Simulation summary

According to r²SCAN, the recoil ejection of C from the surface of bare (100)-oriented TaC surface (kick along the outward normal to the C atom, which has 5 C-Ta bonds to the surface and is outermost, 0.79 nm² cell at 0 K) has a mean length of its C-Ta bonds to the surface (before the kick) of 2.25 Å, an initial Bader charge of the C recoil atom of -1.82 e and an average QTAIM charge of the Ta atoms directly bonded to it before the impulse of 1.86 e.